Calculated properties

compound, space group, system, functional, "net atomic charge of K from Bader analysis, defect charge state +5 [e]", "net atomic charge of K from Bader analysis, defect charge state +4 [e]", "net atomic charge of K from Bader analysis, defect charge state +2 [e]", "net atomic charge of K from Bader analysis, defect charge state +1 [e]", "net atomic charge of K from Bader analysis, defect charge state -1 [e]", "net atomic charge of K from Bader analysis, defect charge state -2 [e]"
4H-SiC, P63mc, "K on C's site, on the 2b site with 4 Si neighbours at a mean 1.88 Å", DFT-r2SCAN, 0.70, 0.70, 0.70, 0.70, 0.70, 0.69